Computed values

Formula  Space group  Theory  VRH shear modulus G [GPa]  E<sub>Hill</sub> [GPa]  ν<sub>H</sub>  Polycrystalline longitudinal sound velocity [km/s]  v<sub>t</sub> (polycrystal) [km/s]  Debye temperature derived from elastic moduli [K]
Cu2HfS3  C2/m  PET-MAD-S 1.6+D3(BJ) (machine-learned potential)  24.01  63.53  0.323  3.858  1.973  250.9